Computed values

At the DFT-PBEsol level, LaCo2 (#191) shows a lattice constant a of 3.879 Å and a lattice constant c of 4.181 Å. According to DFT-PBEsol, Mg5Pd6Sn (001) (#10) (19.9 Å film) has a density of states within about 0.2 eV of the Fermi level of 0.415 states/eV per atom. According to r2SCAN+D3(BJ), Ag_Rh in TaNbMoRh (#216) (1 in 8) has a substitution energy of 2.08 eV. At the r2SCAN+rVV10 level, Ni7Ge2Si (100) (#139) (5.4 Å film) shows a density of states within about 0.2 eV of the Fermi level of 0.606 states/eV per atom. According to DFT-r2SCAN, ordered Sn0.5Ge0.25Si0.25 (#164) has a volume of 28.0 Å³/atom. According to HSEsol, ScPbIO6 (11-20) (#149) (8.1 Å film) has an electron affinity of 4.82 eV. At the DFT-HSE06 level, LiGaSeS (#24) shows a calculated band gap of 3.72 eV. According to DFT-PBEsol, Mg3Pb3Cu4In4 (C2/m) has a density of 8.098 g/cm³, a mean distance to the nearest neighbour of 2.855 Å, a lattice constant a of 6.276 Å, a lattice constant b of 6.097 Å, a lattice constant c of 15.27 Å and a β of the conventional cell of 98.63 °. At the DFT (LDA) level, orthorhombic NiGe (#62) shows a density of states within about 0.4 eV of the Fermi level of 0.328 states/eV per atom. According to DFT-r2SCAN, Si_C in Ti2GaC (#160) (1 in 7) has a density of states within about 0.4 eV of the Fermi level of 0.406 states/eV per atom. At the DFT-PBEsol level, LaY4Se5 (11-20) (#166) (8.1 Å film) shows a work function of 2.90 eV. According to BLYP, KAgSe (100) (#129) (17.8 Å film) has an ionization energy of 3.42 eV. At the CAM-B3LYP level, FrCuCl3 (#15) shows a calculated gap between filled and empty levels of 5.733 eV and a largest spin moment on one atom of 0.666 μB. At the DFT-HSE06 level, KInO2 (11-20) (#194) (5.0 Å film) shows a calculated band gap of 3.12 eV. At the DFT-r2SCAN level, Bi_Te (site 3 of 3) in Mg4Zn4S5Te3 (#156) (1 in 9) (remark: doubtful: the moment doesn't fit the electron count, so bands are partly filled on this k-mesh) shows a net spin moment of the cell of 0.750 μB and a largest spin moment on one atom of 0.182 μB. According to vdW-DF, Hf substituting for Ba (4-fold site) in palmierite-type Ba3Nb2O8 (R-3m) (1 in 6) (remark: doubtful: the moment doesn't fit the electron count, so bands are partly filled on this k-mesh) has a net spin moment of the cell of 1.75 μB and a largest spin moment on one atom of 1.082 μB. At the HSE12 level, Si_Ga in CuGa4AlTe8 (#111) (1 in 8) shows a calculated widest gap near the Fermi level of 0.837 eV and a calculated gap between filled and empty levels of 0.000 eV. According to DFT-PBEsol, Cr_Si (site 5 of 5) in 15R-SiC (#160) (1 in 35) has a calculated widest gap near the Fermi level of 1.004 eV and a calculated gap between filled and empty levels of 1.004 eV. Measurements on undoped SiC (15R, R3m) find a band gap of 3.0 eV (indirect). At the GAM level, RbAu2PSe4 (#23) (remark: doubtful: it includes the strain energy of another functional's geometry) shows an energy of formation of -0.36 eV/atom. At the DFT-r2SCAN level, a sheet of VPt2SSe5 shows a largest spin moment on one atom of 1.257 μB. At the DFT (LDA) level, V_Cu^0 in LiCuAl2Se4 (#121) (32-atom cell) (remark: doubtful) shows a net spin moment of the cell of 0.000 μB and a largest spin moment on one atom of 0.000 μB. According to DFT-r2SCAN, K_La (9-fold site) in La2Pt2Ge3 (#11) (1 in 8) has a density of states within about 0.4 eV of the Fermi level of 0.377 states/eV per atom. At the MS0 level, Ge_Al in Li5AlS4 (#11) (1 in 4) shows a calculated widest gap near the Fermi level of 1.971 eV and a calculated gap between filled and empty levels of 0.504 eV. According to DFT-PBEsol, TbPt2In (10-10) (#194) (3.9 Å film) has a work function of 3.73 eV.